First-principles data

hydrogen interstitial in a-Ga2O3, 180-atom sample no. 2 / DFT-HSE06 (remark: a learned potential made the glass; the activation energy is too high, to judge by measurements) / migration energy for long-range transport measured from the global-minimum site, charge state +1: 1.22 eV
O vacancy in low-density a-InGaZnO4 (density 5.24 g/cm³), 168-atom sample no. 5 / HISS (remark: a learned potential made the glass; not checked against measurements; the highest saddle's energy is only estimated; corrected for the glass's own relaxation) / migration energy for long-range transport measured from the global-minimum site, charge state +2: 2.27 eV
O vacancy in amorphous Ga–Zn–O with a cation ratio Ga:Zn of 2:1, 168-atom sample no. 1 / DFT-HSE06 (remark: a learned potential made the glass; not checked against measurements) / migration energy for long-range transport measured from the global-minimum site, charge state +2: 2.06 eV
hydrogen interstitial in a-In2O3, 180-atom sample no. 3 / DD-PBE0 (remark: a learned potential made the glass; the activation energy is too high, to judge by measurements) / migration energy for long-range transport measured from the global-minimum site, charge state +1: 1.42 eV
H interstitial in amorphous In-Ga-Zn-O (In:Ga:Zn = 5:1:6), 162-atom sample no. 6 / DD-PBE0 (remark: a learned potential made the glass; the activation energy is too high, to judge by measurements) / migration energy for long-range transport measured from the global-minimum site, charge state +1: 1.23 eV
oxygen vacancy in amorphous In–Ga–Zn–O (In:Ga:Zn = 2:1:1), 171-atom sample no. 2 / DFT-r2SCAN (remark: a learned potential made the glass; not checked against measurements; corrected for the glass's own relaxation) / migration energy for long-range transport measured from the global-minimum site, charge state +2: 1.11 eV
oxygen vacancy in amorphous In–Ga–Zn–O (In:Ga:Zn = 1:2:1), 171-atom sample no. 6 / DFT-r2SCAN (remark: a learned potential made the glass; not checked against measurements) / migration energy for long-range transport measured from the global-minimum site, charge state +2: 1.31 eV
oxygen vacancy in amorphous In–Ga–Zn–O (In:Ga:Zn = 4:2:3), 168-atom sample no. 1 / DD-PBE0 (remark: a learned potential made the glass; not checked against measurements) / migration energy for long-range transport measured from the global-minimum site, charge state +2: 1.70 eV
hydrogen interstitial (H_i) in amorphous In-Ga oxide with In:Ga = 3:1, 180-atom sample no. 4 / DFT-HSE06 (remark: a learned potential made the glass; the activation energy is too high, to judge by measurements) / migration energy for long-range transport measured from the global-minimum site, charge state +1: 1.14 eV
an O vacancy in amorphous In-Zn oxide (In:Zn = 1:1), mean over samples / DD-PBE0 (remark: a learned potential made the glass; not checked against measurements) / migration energy for long-range transport measured from the global-minimum site, charge state +2: 1.27 eV
H interstitial in amorphous In-Ga-Zn-O (In:Ga:Zn = 1:1:2), 162-atom sample no. 1 / DFT-r2SCAN (remark: a learned potential made the glass; the activation energy is too high, to judge by measurements) / migration energy for long-range transport measured from the global-minimum site, charge state +1: 1.20 eV
oxygen vacancy in amorphous In–Ga–Zn–O (In:Ga:Zn = 10:1:1), mean over samples / DFT-HSE06 (remark: a learned potential made the glass; not checked against measurements) / migration energy for long-range transport measured from the global-minimum site, charge state +2: 1.29 eV